DFT results

Crystal & Case & Method & Remark & Oxygen-17 quadrupolar coupling C_Q [MHz] \\
\hline
amorphous InGaZnO4 & O atom (bonded to 2 Ga and 3 Zn; to 2 Ga and 2 Zn without the defect; 3.16 Å from the defect) at an O vacancy holding one H (charge -1; as H on metal; the missing O was bonded to 1 In and 3 Zn; nearest metals In at 1.4 Å, Zn at 2.2 Å, Zn at 2.4 Å, Zn at 3.0 Å and In at 3.2 Å) & LAK on r²SCAN geometries & such values missed their lab check; a learned potential made the glass; metals trap two of the electrons, and in HSE06 such forms are almost never as stable as charge +1; includes a lasting rearrangement of the glass & -1.99 \\